DFT results

Compound, Space group, System, Method, Remark, Result, experiment
rhombohedral Bi2MnP2I2, "R-3m, rhombohedral", "atomically thin sheet, 1 layer", DFT (LDA), -, magnetization M 0.69 μ_B/atom, -
monoclinic Ga3In2AlP6, "Cm, monoclinic", -, r2SCAN+D3(BJ), doubtful: it includes the strain energy of another functional's geometry, ΔHf -0.31 eV per atom, -
HfTiO4, P21, "neutral Ti vacancy, 24-atom cell", DFT-r2SCAN, -, net spin magnetic moment per cell 4 μ_B; largest local magnetic moment (spin contribution) 0.906 μ_B, -
Ta4CN, P21/m, -, DFT-PBEsol, -, ΔHf -0.81 eV per atom, -
hexagonal Mo3RbTe3, "P6_3/m, hexagonal", "Ba_Rb defect, 1 in 4", DFT-PBEsol, -, calculated E_LUMO − E_HOMO 0.000 eV, -
orthorhombic ordered Hf0.5Ti0.5Ge, "Amm2, orthorhombic", "(010) surface plane, 7.6 Å film", MACE-MPA-0 (machine-learned potential), doubtful, surface energy per unit area 1.60 J/m^2, -
rhombohedral Al2NP, "R-3m, rhombohedral", -, DFT-PBE, -, ΔHf -0.42 eV per atom, -
AuTi, -, "(110) slab, about 7 Å thick", DFT-PBEsol, -, lattice parameter a 4.924 angstrom; b-axis length 5.421 angstrom; average nearest-neighbor distance 2.680 angstrom; separation of the outermost nuclei along the surface normal 5.867 angstrom, -
orthorhombic MoHf3N4, "Pmn2_1, orthorhombic", -, r2SCAN+D3(BJ)-ATM, -, DOS within ~0.4 eV of EF 0.337 states/eV per atom, -
monoclinic PbGeBr2I2, "P2/m, monoclinic", "atomically thin sheet, 2 layers", rVV10, -, average nearest-neighbor distance 2.987 angstrom; separation of the outermost nuclei along the surface normal 10.61 angstrom; average layer-to-layer distance 6.653 angstrom, -
HfCoNiSi2, I-4m2, "(100) surface, 7.4 Å film", DFT-PBE, -, WF 4.43 eV, -
orthorhombic ordered MnGa0.5Al0.5, "Pmmm, orthorhombic", -, PET-OMat-S (machine-learned potential), -, shear modulus (VRH average) 79.33 GPa; E_VRH 196.4 GPa, -
tetragonal hafnium(IV) oxide, "P4_2/nmc, tetragonal", -, DFT-r2SCAN, -, calculated energy gap 5.22 eV, "HfO2 (monoclinic, P21/c): band gap = 5.7 eV"
tetragonal Al5Cu2Rh5Nb2, "P4mm, tetragonal", -, DFT-r2SCAN, -, DOS within ~0.4 eV of EF 0.415 states/eV per atom, -
tetragonal Si3C, "P-4m2, tetragonal", "neutral V_Si defect (next to 4 Si), 32-atom cell", DFT-PBE, -, mean radial displacement of the defect's first coordination shell (positive outward) -0.238 angstrom; max. displacement of host atoms 0.430 angstrom, -
MgZnSiO4, Imma, -, rigid-ion Morse (force field), -, volume per atom 9.5 Å³ per atom, -